ZrCuSiAs (P4/nmm), neutral vacancy on the arsenic sublattice (V(As)), 32-atom cell, chemical potentials of the pure elements | LDA (remark: doubtful: it includes the strain energy of another functional's geometry) | energy of formation: 2.9 eV